compound	symmetry	system	theory	remark	result
Ti	P63/mmc	non-close-packed step running along [1-100] on the (0001) surface, unreconstructed, one layer high, from the vicinal (11-29) surface with terraces 6.5 Å wide, mean of two alternating steps	LDA on rescaled PBEsol geometries	the same calculation in r2SCAN+rVV10 missed its lab check	step formation energy per period 543 meV; step formation energy per length 109.4 meV/Å
gas-phase reaction MoOCl3 + H2O2 → MoO(OOH)Cl2 + HCl	-	-	collision-limit rate theory on r²SCAN-D4//ωB97X-D3(BJ)	the same calculation in ωB97M-V missed its lab check on rates; no saddle was found, and the real rate may be far lower; a second search found a slower path, over a saddle	log10 of an upper bound on the rate constant in cm³ molecule⁻¹ s⁻¹ (100 °C, high-pressure limit) -9.4; log10 of an upper bound on the rate constant in cm³ molecule⁻¹ s⁻¹ (200 °C, high-pressure limit) -9.4; log10 of an upper bound on the rate constant in cm³ molecule⁻¹ s⁻¹ (300 °C, high-pressure limit) -9.5; log10 of an upper bound on the rate constant in cm³ molecule⁻¹ s⁻¹ (400 °C, high-pressure limit) -9.5
zircon-type ZrSiO4	-	P(O), with the pure elements as reservoirs	r²SCAN with HSE06 band edges	not checked against measurements	formation energy with Fermi level in mid gap 8.68 eV; most stable charge with Fermi level in mid gap 1 e
amorphous InGaZnO4 of low density (5.24 g/cm³)	-	In atom (bonded to 5 O; 2.56 Å from the defect) at an O vacancy with one H 3.9 Å away (charge -1; as H on metal; the missing O was bonded to 2 In and 1 Ga; the metals nearest to the vacant site are In at 1.6 Å, In at 2.0 Å, In at 2.9 Å, In at 3.5 Å and Ga at 3.5 Å)	DFT-r2SCAN	not checked against measurements; a learned potential made the glass; metals trap two of the electrons, and in HSE06 such forms are almost never as stable as charge +1; without the cell's charged background, about 0.2 eV higher per unit of positive charge; with the core hole its sign may differ	initial-state In 1s binding-energy shift (relative to its element's mean in the defect-free film) 0.47 eV; initial-state In 1s binding-energy shift (relative to the same atom without the defect) 0.33 eV